DFT results

With r2SCAN, we obtain for SmNbB4 (Cmmm) (spin-orbit: if heavy) a r2SCAN resistivity of a square wire of width 8 nm at 300 K, including any spin-orbit correction of 53.7 micro-ohm cm. Calculations on Dy3CuO (Cmcm) with r2SCAN yield a r2SCAN resistivity of a square wire of width 8 nm at 300 K, including any spin-orbit correction of 64.6 micro-ohm cm, a Drude momentum relaxation time of electrons at 300 K in r2SCAN, with any spin-orbit coupling correction included of 9.6 fs, an electrical resistivity due to phonon scattering at 77 K in the Ziman approximation, using r2SCAN with any correction for spin-orbit interaction of 12.36 micro-ohm cm, a r2SCAN plasma frequency of 2.78 eV, a phonon-limited TCR at 300 K (r2SCAN, including any SOC correction) of 0.354 % per K and a resistivity anisotropy ρ_max/ρ_min (r2SCAN, with any spin-orbit correction) of 2.36. Calculations on Sc4Rh7Ge6 (Im-3m) with r2SCAN yield a r2SCAN resistivity of a square wire of width 8 nm at 300 K, including any spin-orbit correction of 63.6 micro-ohm cm, a Drude momentum relaxation time of electrons at 300 K in r2SCAN, with any spin-orbit coupling correction included of 14.0 fs, an electrical resistivity due to phonon scattering at 77 K in the Ziman approximation, using r2SCAN with any correction for spin-orbit interaction of 5.84 micro-ohm cm, an unscreened free-carrier plasma energy (r2SCAN meta-GGA, any SOC correction included) of 2.89 eV, a phonon-limited TCR at 300 K of 0.368 % per K and a resistivity anisotropy ρ_max/ρ_min (r2SCAN, with any spin-orbit correction) of 1.00. Calculations on Nb4SiC3 MAX phase with r2SCAN yield a r2SCAN resistivity of a square wire of width 8 nm at 300 K, including any spin-orbit correction of 44.4 micro-ohm cm, a Drude momentum relaxation time of electrons at 300 K in r2SCAN, with any spin-orbit coupling correction included of 5.5 fs, an electrical resistivity due to phonon scattering at 77 K in the Ziman approximation, using r2SCAN with any correction for spin-orbit interaction of 5.64 micro-ohm cm, an unscreened free-carrier plasma energy (r2SCAN meta-GGA, any SOC correction included) of 4.19 eV, a phonon-limited TCR at 300 K (r2SCAN, including any SOC correction) of 0.415 % per K and an electrical resistivity anisotropy ratio (max/min) of 1.69. With r2SCAN, we obtain for DyGa3 (Pm-3m) a r2SCAN resistivity of a square wire of width 8 nm at 300 K, including any spin-orbit correction of 28.0 micro-ohm cm, a Drude momentum relaxation time of electrons at 300 K in r2SCAN, with any spin-orbit coupling correction included of 5.9 fs, a Ziman resistivity ρe-ph at T = 77 K of 3.03 micro-ohm cm, an unscreened free-carrier plasma energy (r2SCAN meta-GGA, any SOC correction included) of 7.26 eV, a phonon-limited TCR at 300 K (r2SCAN, including any SOC correction) of 0.348 % per K and a resistivity anisotropy ρ_max/ρ_min (r2SCAN, with any spin-orbit correction) of 1.00. Calculations on Nb2CH (P3m1) with r2SCAN yield a r2SCAN resistivity of a square wire of width 8 nm at 300 K, including any spin-orbit correction of 25.1 micro-ohm cm, a Drude momentum relaxation time of electrons at 300 K in r2SCAN, with any spin-orbit coupling correction included of 14.7 fs, an electrical resistivity due to phonon scattering at 77 K in the Ziman approximation, using r2SCAN with any correction for spin-orbit interaction of 1.03 micro-ohm cm, an unscreened free-carrier plasma energy (r2SCAN meta-GGA, any SOC correction included) of 5.53 eV, a phonon-limited TCR at 300 K (r2SCAN, including any SOC correction) of 0.431 % per K and an electrical resistivity anisotropy ratio (max/min) of 1.01. Calculations on Ti2VC3 (P-3m1) (spin-orbit: if heavy) with r2SCAN yield a r2SCAN resistivity of a square wire of width 8 nm at 300 K, including any spin-orbit correction of 46.6 micro-ohm cm. Calculations on Cu2Al3 (P-3m1) with r2SCAN yield a r2SCAN resistivity of a square wire of width 8 nm at 300 K, including any spin-orbit correction of 24.0 micro-ohm cm, a Drude momentum relaxation time of electrons at 300 K in r2SCAN, with any spin-orbit coupling correction included of 19.3 fs, an electrical resistivity due to phonon scattering at 77 K in the Ziman approximation, using r2SCAN with any correction for spin-orbit interaction of 0.79 micro-ohm cm, an unscreened free-carrier plasma energy (r2SCAN meta-GGA, any SOC correction included) of 6.20 eV, a phonon-limited TCR at 300 K of 0.388 % per K and a resistivity anisotropy ρ_max/ρ_min (r2SCAN, with any spin-orbit correction) of 1.23.